Calculated properties

At the r2SCAN level, a sheet of TaNbW2S8 shows an E<sub>vac</sub> − E<sub>F</sub> of 6.05 eV. At the r2SCAN level, GeHf3Si2N8 [Pm] shows a calculated band gap of 2.56 eV. According to MACE-MPA-0+D3(BJ) (machine-learned potential), the (11-20) surface of Al2GaP2As [P3m1] (5.9 Å film) has a surface energy σ of 0.98 J/m2. According to r2SCAN, a (110)-oriented slab of InP (ca. 8 Å thick, outermost indium exchanged for yttrium) has a conduction band minimum below the vacuum level of 3.77 eV. According to optB88-vdW, a sheet of ZrSnS4 [P2/m] (3 layers) has a calculated band gap of 0.00 eV. According to optB86b-vdW, the (001) facet of tetragonal BaO<sub>2</sub> [I4/mmm] (film thickness 16.9 Å) has a conduction band minimum below the vacuum level of 2.18 eV. At the PBEsol level, tetragonal In<sub>3</sub>P<sub>2</sub>Sb [I-4m2] shows an average volume per atom of 28.3 Å3/atom. According to LDA, Au [Fm-3m] (remark: doubtful) has a density of states within about 0.4 eV of the Fermi energy of 0.344 states/eV per atom. At the PET-OMat-S (machine-learned potential) level, triclinic Li<sub>6</sub>SSb<sub>2</sub>Se<sub>5</sub> [P1] shows a polycrystalline transverse sound velocity of 2.151 km s⁻¹ and a Debye temperature from elastic wave velocities of 248.5 K. According to optB86b-vdW, the (100) facet of tetragonal Ge<sub>3</sub>Si<sub>2</sub>Sn [I-4m2] (4.0 Å slab, dangling bonds saturated with H) has a conduction band minimum below the vacuum level of 3.37 eV. According to PBEsol, the (11-20) facet of trigonal Al<sub>2</sub>CHf<sub>4</sub>N [P-3m1] (film thickness 6.4 Å) has an E<sub>vac</sub> − E<sub>F</sub> of 3.37 eV. According to PBEsol, the neutral oxygen vacancy (site 1 of 3) in beta-O<sub>7</sub>Si<sub>2</sub>Y<sub>2</sub> (33-atom supercell) has a mean radial displacement of the defect's first coordination shell (positive outward) of -0.044 Å and a max. displacement of host atoms of 0.631 Å.